When an In atom (neighbours O at 2.03, 2.19, 2.24, 2.26, 2.29 and 2.30 Å; nearest metal Zn at 3.21 Å; 2.68 Å from the defect) at interstitial H (charge +1; as a hydroxyl; nearest metals Ga at 2.5 Å, Ga at 2.6 Å, In at 2.6 Å, In at 2.7 Å and In at 2.7 Å) in amorphous InGaZnO4 (cooled at 3 K/ps) is calculated with HSE06 on r2SCAN geometries (remark: such values missed their lab check, which had only other elements; a learned potential made the glass), the ¹¹⁵In NQCC (C_Q) is -222 MHz and the quadrupolar asymmetry parameter ηQ is 0.80.